{"compound": "Sr2Mn3O8", "space_group": "C2/m", "method": "HSE06", "optical dielectric constant": 4.83, "n": 2.20, "n_max − n_min": 0.450, "R (below E_g)": 0.140, "electronic polarizability α_e [Å³ per formula unit]": 21.8}
{"compound": "In2BP3O12", "space_group": "P6_3/m", "method": "r²SCAN", "optical dielectric constant": 2.72, "ionic part of the relative permittivity": 3.43, "n": 1.65, "n_max − n_min": 0.015, "R (below E_g)": 0.060, "electronic polarizability α_e [Å³ per formula unit]": 19.8}
{"compound": "MnFe2Sb2(PO4)6", "space_group": "R-3", "method": "r2SCAN+U and HSE06", "optical dielectric constant": 2.96, "ionic part of the relative permittivity": 5.38, "n": 1.72, "n_max − n_min": 0.007, "R (below E_g)": 0.070, "electronic polarizability α_e [Å³ per formula unit]": 41.5}
{"compound": "chalcopyrite silver aluminum selenide", "method": "r²SCAN", "optical dielectric constant": 6.11, "ionic part of the relative permittivity": 2.35, "n": 2.47, "n_max − n_min": 0.065, "R (below E_g)": 0.180, "electronic polarizability α_e [Å³ per formula unit]": 14.8, "experiment": "refractive index 2.47 (chalcopyrite)"}